Simulation summary

transition-state theory on r2SCAN+rVV10 run on bare Cu(111), reaction [C4H9S]* + Ta(NtBu)(NMe2)3 → NMe2* + [C4H9S]Ta(NtBu)(NMe2)2* (Ta(NtBu)(NMe2)3 = (tert-butylimido)tris(dimethylamido)tantalum) at a full inhibitor layer of butanethiol (bound by BuSH → C4H9S* + ½ H2; 6.1 per nm²), less one molecule per cell,, 1.48 nm² cell, gas at 10 Pa (remark: not checked against measurements; a higher saddle may lie on the way; a product has no bond to the surface, and might desorb; a surface atom is drawn up, over an unknown barrier; an inhibitor lifts off the surface, over an unknown barrier; an unconfirmed saddle; includes a rearrangement of the surface; the product can fall back, so it assumes a further step that takes 1 s; the top may be a constrained point on the way into the layer; with estimated vibrations) finished: log10 of the net rate per site in s⁻¹ at 150 °C, ignoring competing reactions = -40.2, log10 of the net rate per site in s⁻¹ at 250 °C, ignoring competing reactions = -35.6, log10 of the net rate per site in s⁻¹ at 350 °C, ignoring competing reactions = -32.4
RPBE//r2SCAN+rVV10 run on clean (110) facet of W, reaction C3H7O* → C3H6O + H* at a full inhibitor layer of isopropanol (bound by iPrOH → C3H7O* + ½ H2; 4.0 per nm²), 1.48 nm² cell (remark: r2SCAN+rVV10 missed its lab check on layers' densities and losses) finished: reaction barrier = 1.15 eV, reaction energy to the adsorbed products = 0.54 eV, ΔE_rxn to the separated products = 0.00 eV, E_des of the gaseous product = -0.54 eV
transition-state theory on rev-vdW-DF2//r2SCAN+rVV10 run on methylated amorphous SiO2 (a model of SiOCH), with 2.8 Si-CH3 and 1.4 OH per nm², carrying the product of O-H* + Mo(cht)(CO)3 → O-Mo(CO)3(cht·H)*, H2 adsorbed, 1.45 nm² cell, gas at 10 Pa (remark: not checked against measurements; one patch of a glass that a learned potential made; the precursor's own reaction is doubtful; the slab may have a lower form) finished: log₁₀ of the equilibrium fractional surface coverage of the undissociated molecule at 250 °C, reactions excluded = -7.8
rev-vdW-DF2//r2SCAN+rVV10 run on pristine amorphous HfO2, reaction Mo(CO)6 → Mo(CO)5* + CO, 1.19 nm² cell (remark: this method missed its lab check on desorption; one patch of a glass that a learned potential made) finished: E_des of the gaseous product = 0.17 eV
transition-state theory on rev-vdW-DF2//r2SCAN+rVV10 run on clean TiN(100) surface, reaction [C6H5N]H* + ZnEt2 → [C6H5N]ZnEt* + C2H6 (ZnEt2 = diethylzinc) at a full inhibitor layer of aniline (bound by aniline → C6H6N* + ½ H2; 4.5 per nm²), less one molecule per cell,, 1.78 nm² cell, gas at 10 Pa (remark: not checked against measurements; with estimated vibrations) finished: base-10 logarithm of the reactive sticking coefficient, 250 °C = -13.8
transition-state theory on rev-vdW-DF2//r2SCAN+rVV10 run on clean (0001) facet of Ru, reaction MeSO3H → CH3O3S* + H* (by C-H scission; MeSO3H = methanesulfonic acid), 1.01 nm² cell, gas at 10 Pa (remark: this method missed its lab check on sticking probabilities; a lower, reacted state exists; assumes that the H is carried off; with estimated vibrations) finished: log10 of the net rate per site in s⁻¹ at 150 °C, ignoring competing reactions = 3.5, log10 of the net rate per site in s⁻¹ at 250 °C, ignoring competing reactions = 2.8, log10 of the net rate per site in s⁻¹ at 350 °C, ignoring competing reactions = 2.3, log10 of the net rate per site in s⁻¹ at 450 °C, ignoring competing reactions = 2.0